DFT results

one-shot HSE06 on r2SCAN+rVV10 orbitals and geometries predicts that a free-standing (001) film of 6 cation layers cut from tetragonal (P42/nmc) ZrO2 (indexed on a 3.6 × 3.6 × 5.2 Å cell, with 1 HF taken up on each face per 26 Å² cell) (remark: not checked against measurements) has a parent bulk phase energy with the monoclinic (P21/c) bulk set to zero of 96.6 meV per cation.

r2SCAN+rVV10 predicts that the etch step F2(g) → F (on a further H) + F (on a further N), with the surface's N-H parted, which frees HF (the first reaction of F2 near the Si-N back bond of (*N)SiF3; once the site has reacted with 2 HF) on amorphous Si3N4 surface with 4.3 F/nm² and 4.3 NH/nm² (at a site with one Si that starts bonded to F at 1.57, F at 1.58, F at 1.58 and N at 1.67 Å, 1.16 nm² cell) (remark: its edge-sharing tetrahedra may be unusually reactive; one patch of a glass that a learned potential made; one site of one small amorphous model; the surface is metastable, as it has a lower form) has a Δμ_⊥ per cell (initial surface → adsorbed products, outward positive) of -0.35 e Å.

RPBE on r2SCAN+rVV10 geometries predicts that Nb (single atom) / free-standing 1L h-BN with divacancy (remark: the same calculation in r2SCAN+rVV10 missed its lab check) has a −ΔE_ads at the most stable site, relative to the free atom of 8.43 eV, an energy of the transition state for crossing the sheet, with the free atom as zero of -7.33 eV, an energy relative to an adatom on the pristine sheet at its deepest site of -7.97 eV and an energy relative to an adatom on the pristine sheet at the transition state for passing through of -6.86 eV.

r2SCAN+rVV10 with HSE06 band edges predicts that a Sn-on-In substitution in zinc-blende indium(III) antimonide in F-43m, No. 216 (μ_i = μ_i(pure element) for every species) (remark: an unsure finite-size correction; not checked against measurements) has a midgap formation energy of 0.36 eV and an equilibrium charge state for a mid-gap Fermi level of 1 e.

r2SCAN+rVV10 predicts that the reaction Si-CH3 + H2S → Si-SH + CH4 of one molecule with one Si-CH3 bond in hydrogenated a-SiCN containing 39 atom % H (Si36N22C28H54 supercell) (a single 1.88 Å bond, picked for its low TS energy, between the attacked Si (bound to 1 N, 3 C) and the leaving C (bound to 3 H, 1 Si, angles to the bond 106°, 112°, 116°)) (remark: this method missed its lab check on reaction energies; the glass is a bond-switching model) has a final-state energy relative to the free reactant molecule and pristine glass (by-product in the gas phase, negative if exoergic) of -0.85 eV.

TASK predicts that a V_Si defect in the near-interface region of SiO2-on-Si0.75Ge0.25(110) with Si0.75Ge0.25 pseudomorphically strained to Si (d_int = 4.5 Å in Si0.75Ge0.25 (interface #2), 1NN shell: 1 Ge, 3 Si) (remark: one site in one model; one charge is only metastable; a broken-symmetry spin state; the same calculation in HSE06 missed its lab check) has a (+1/0) charge transition level above the VBM of Si0.75Ge0.25 of -0.45 eV.

r²SCAN gives an H on metal at interstitial H (charge -1) in amorphous In-Ga-Zn oxide (In:Ga:Zn = 1:1:2) (remark: such values missed their lab check, which had only other elements; a learned potential made the glass; some sites include a lasting rearrangement of the glass; most sites probably have a lower form) a mean magnitude of the ²H quadrupolar coupling constant C_Q over 21 sites of 0.062 MHz, a ²H nuclear quadrupole coupling constant C_Q (absolute value, minimum over 21 sites) of 0.032 MHz, a largest absolute ²H quadrupole coupling constant C_Q among 21 sites of 0.108 MHz, a variability (1 SD) in the magnitude of the ²H QCC (C_Q) across 21 sites of 0.021 MHz, a size of the quadrupole coupling C_Q of ²H (mean over the 4 sites where it's bonded to 1 Ga and 1 Zn) of 0.072 MHz and a size of the quadrupole coupling C_Q of ²H (mean over the 8 sites where it's bonded to 1 In and 1 Zn) of 0.061 MHz.

B2GP-PLYP-D3(BJ)//ωB97X-D3(BJ) gives the reaction VO2Br(g) + e⁻ → VO2⁺(g) + Br(g) + 2e⁻ (remark: not checked against measurements) a thermodynamic threshold (T = 0 K) of 12.03 eV.

HSE06 on r2SCAN geometries gives an In atom (bonded to 5 O; 3.54 Å from the defect) at interstitial H (charge -1; as H on metal; nearest metals Ga at 1.6 Å, In at 2.2 Å, Zn at 3.2 Å, Zn at 3.3 Å and Zn at 3.3 Å) in amorphous In-Ga-Zn oxide (In:Ga:Zn = 3:1:2) (remark: such values missed their lab check, which had only other elements; a learned potential made the glass; usually not the lowest form at this charge; the sign means little, as η is near 1) a quadrupole coupling constant C_Q of ¹¹⁵In of -210 MHz.

r2SCAN-D4//ωB97X-D3(BJ) predicts that the gas-phase dissociative ionization e⁻ + SiH2(OSiMe3) → SiH2 + OSiMe3⁺ (rearranged) + 2 e⁻ (remark: not checked against measurements) has a thermodynamic threshold (T = 0 K) of 10.78 eV.

r²SCAN gives Pd on Ge's site in diamond-cubic Ge in Fd-3m a QTAIM charge of the Pd atom with the defect in the 0 charge state of -0.49 e, a QTAIM charge of the Pd atom with the defect in the -1 charge state of -0.55 e and a QTAIM charge of the Pd atom with the defect in the -2 charge state of -0.62 e.

PBEsol at r2SCAN's lattice predicts that Sc on Ga's site next to interstitial H in wurtzite GaN in P63mc (charge -1, Cs symmetry, local vibrational mode: the highest of 4, mainly a stretch of Sc-H) has a wave number within the harmonic approximation of 1582 cm-1.

DFT-LDA predicts that Mg and Ti co-doped wurtzite AlN (8.33% and 8.33% of cation sites, respectively) ((0001)-oriented film at 0% biaxial strain, single Al40Mg4Ti4N48 special quasirandom structure) (remark: the same calculation in r2SCAN+rVV10 missed its lab check) has an optical dielectric constant normal to the c-axis of 4.91 and an out-of-plane optical dielectric constant (parallel to c) of 5.29.

r2SCAN+rVV10 predicts that the reaction Si-H + H2 → Si-H + H2 of one molecule with one Si-H bond in hydrogenated amorphous silicon-carbon alloy (a-SiC:H) with 42 at.% H (model composition Si40C44H60) (at one 1.5 Å bond picked for a low product, with the attacked Si bonded to 1 H and 3 C, and the leaving H to 1 Si, in the product) (remark: the glass is a bond-switching model) has a q_Bader(attacked Si) of 2.70 e and a Bader charge on the attacking H atom of the molecule of -0.67 e.

TASK predicts that an As DB (AsGaIn back-bonded) near Al2O3/In0.5Ga0.5As(001) with As termination (in the In0.5Ga0.5As, 0.9 Å away from interface 1 with Al2O3, top (001) face, arsenic termination) (remark: one site in one model; the carrier is trapped on other atoms nearby; the same calculation in HSE06 failed its lab check on Si and SiC) has a Hubbard U of the defect level, U_eff, with q = 0 as the middle charge state of 0.52 eV.

r²SCAN predicts that an O atom (bonded to 3 In; 2.62 Å from the defect) at interstitial H (charge -1; as H on metal; nearest metals In at 1.8 Å, In at 1.9 Å, Ga at 2.7 Å, Ga at 3.2 Å and In at 3.4 Å) in a-InGaZnO (In:Ga:Zn = 2:2:1) (remark: such values missed their lab check; a learned potential made the glass; usually not the lowest form at this charge) has a nuclear quadrupole coupling constant C_Q of ¹⁷O of 5.21 MHz and an asymmetry parameter η of the electric field gradient tensor of 0.19.

PBE0-D3(BJ) gives gaseous Hf(CH3O)(MeCp)2(CH3) a distance from the Hf centre to the nearest C ligand atom of 2.259 Å, a longest distance from the central Hf to a coordinated C of 2.554 Å, a Hf-O bond length (central atom to ligand) of 1.934 Å, a q_IAO(Hf) of the central atom of 1.33 e and a Bader charge of the central Hf atom of 2.29 e.

transition-state theory on PBEsol with r2SCAN+rVV10's prefactor gives an isolated Cu adatom on Mo(110) whose top layer contains Mg at a fraction of 1/4 (remark: not checked against measurements; the added element's arrangement is assumed) a surface-diffusion hop rate per path, lowest-barrier direction, 25 °C of 1.2 s⁻¹, a surface-diffusion hop rate per path, lowest-barrier direction, 100 °C of 400 s⁻¹, a surface-diffusion hop rate per path, lowest-barrier direction, 250 °C of 300000 s⁻¹ and a surface-diffusion hop rate per path, lowest-barrier direction, 400 °C of 1.2e+07 s⁻¹.

r2SCAN+rVV10 gives the reaction O-H* + Ru(EtCp)2 → O-Ru(EtCp)* + EtCpH (Ru(EtCp)2 = bis(ethylcyclopentadienyl)ruthenium) at a full inhibitor layer of acetic acid (bound by AcOH + OH* → C2H3O2* + H2O; 4.1 per nm²), less one molecule per cell, on a-TiO2 slab with 4.1 surface OH per nm² (lateral cell area: 1.46 nm²) (remark: an unconfirmed saddle; one patch of a glass that a learned potential made) an atoms-in-molecules (AIM) charge of the reacting O atom at the transition state of -1.10 e, an atoms-in-molecules (AIM) charge of the reacting H atom at the transition state of 0.44 e, an atoms-in-molecules (AIM) charge of the reacting Ru atom at the transition state of 0.80 e and an atoms-in-molecules (AIM) charge of the reacting C atom at the transition state of -0.18 e.

rev-vdW-DF2 predicts that the reaction Ti(HI)NI2* → TiNI2* + HI* on N/Ti-terminated TiN(100) has a Ti-I bond length in the transition state (breaking bond) of 3.52 Å, a rigid-slab imaginary frequency at the first-order saddle point, given as a positive number of 22 cm-1, a transition-state net Bader charge of the adsorbate of -0.77 e and a ZPE correction to E_a,fwd of -0.01 eV.

RPBE gives one Cu adatom on Cu(111) with substitutional Mo at x = 0.25 in the first atomic layer (remark: the same calculation in r2SCAN+rVV10 missed its lab check on metal adatoms; the added element's arrangement is assumed) an atomic adsorption energy with respect to the isolated atom (negative means binding) of -2.457 eV.

r2SCAN+rVV10 predicts that a free-standing (101) film of 8 cation layers cut from polar orthorhombic (Pca21) Hf0.5Zr0.5O2 (polar axis c, Hf and Zr in alternate planes, bare) (remark: not checked against measurements) has a separation of cation layers 1 and 2 (layer 1 at the face with positive polarization charge) of 1.347 Å, a separation of cation layers 2 and 3 (layer 1 at the face with positive polarization charge) of 2.061 Å, a separation of cation layers 3 and 4 (layer 1 at the face with positive polarization charge) of 1.721 Å, a separation of cation layers 4 and 5 (layer 1 at the face with positive polarization charge) of 1.838 Å, a separation of cation layers 5 and 6 (layer 1 at the face with positive polarization charge) of 1.863 Å and a separation of cation layers 6 and 7 (layer 1 at the face with positive polarization charge) of 1.930 Å.

HSE predicts that a Cr-on-Si substitution in α-quartz silicon dioxide (μ_tot(q = 0) = 2 μB, μ_tot(q = -1) = 3 μB) (remark: such values missed their lab check) has an energy released on relaxing charge state 0 from the equilibrium geometry of charge state -1 to its own of 1.60 eV, a S (q = 0, from the q = -1 geometry) of 52, an effective vibrational quantum ħΩ at charge 0 along the generalized coordinate Q between charge states 0 and -1 of 26 meV, an energy released on relaxing charge state -1 from the equilibrium geometry of charge state 0 to its own of 1.61 eV, a S (q = -1, from the q = 0 geometry) of 48 and an effective vibrational quantum ħΩ at charge -1 along the generalized coordinate Q between charge states 0 and -1 of 28 meV.

HSE06 on r2SCAN geometries predicts that an O atom (bonded to 2 In and 1 Ga; 3.07 Å from the defect) at interstitial H (charge -1; as H on metal; nearest metals In at 1.8 Å, Ga at 2.7 Å, In at 2.8 Å, Ga at 2.9 Å and Ga at 3.1 Å) in non-crystalline In-Ga oxide of metal composition In:Ga = 1:1 (remark: such values missed their lab check; a learned potential made the glass; usually not the lowest form at this charge) has a nuclear quadrupole coupling constant C_Q of ¹⁷O of 5.67 MHz.